Calculated properties

DFT-LDA gives Pt2 Th1 in I4/mmm a N(E) within ~0.2 eV of E_F of 0.321 states/eV per atom.